zinc metasilicate ilmenite, neutral Zn-on-Si antisite (ZnSi), 40-site supercell, all Δμ = 0 relative to the elemental phases
functional: DFT-r2SCAN
formation energy: 7.59 eV

Fe6GaBi intermetallic in No. 187, neutral vacancy on the Fe sublattice (VFe) (site 2 of 2), 24-site supercell, all Δμ = 0 relative to the elemental phases
functional: PET-OMat-S (machine-learned potential)
formation energy: 0.57 eV

montroydite (HgO) in Pnma, neutral Hg interstitial, 32-atom cell, Hg-rich
functional: r2SCAN+D3(BJ)
formation energy: 2.60 eV

CuInAl4S8 in R3m, neutral S vacancy (next to 4 Al), 28-atom cell, from the pure elements
functional: SCAN
remark: doubtful: it includes the strain energy of another functional's geometry
formation energy: 4.34 eV

SnGeO4 in No. 30, neutral vacancy on the Ge sublattice (VGe), 24-site supercell, all Δμ = 0 relative to the elemental phases
functional: DFT-PBEsol
formation energy: 11.52 eV

Zr2Ta5C7 in P-1, neutral Zr-on-Ta antisite (site 3 of 3), 28-atom cell, from the pure elements
functional: PET-OMat-S (machine-learned potential)
formation energy: -0.62 eV

Pb2ZrTiO6 in P4mm, neutral Pb vacancy, 30-atom cell, from the pure elements
functional: r2SCAN+rVV10
formation energy: 4.73 eV

elemental silicon in No. 63, neutral H interstitial defect (H_i), referenced to the elemental phases, 32 atoms per supercell, biaxial ε∥ = +1% in (11-20)
functional: DFT-PBEsol
formation energy: 1.28 eV

zinc germanium dinitride in No. 160, neutral vacancy on the N sublattice (VN) (next to 1 Ge and 3 Zn), 28-site supercell, all Δμ = 0 relative to the elemental phases
functional: SevenNet-0 (machine-learned potential)
formation energy: 0.79 eV

B3N2P in No. 156, neutral vacancy on the P sublattice (VP), 24-site supercell, all Δμ = 0 relative to the elemental phases
functional: DFT-PBE
remark: doubtful: it includes the strain energy of another functional's geometry
formation energy: 2.26 eV

Hf3S2Se3Te in No. 156, neutral vacancy on the Te sublattice (VTe), 36-site supercell, all Δμ = 0 relative to the elemental phases
functional: PET-OMat-S (machine-learned potential)
remark: doubtful: it includes the strain energy of another functional's geometry
formation energy: 2.14 eV

GeSi14C in No. 156, neutral vacancy on the Si sublattice (VSi) (site 2 of 14), 48-site supercell, all Δμ = 0 relative to the elemental phases
functional: SevenNet-l3i5 (machine-learned potential)
formation energy: 2.04 eV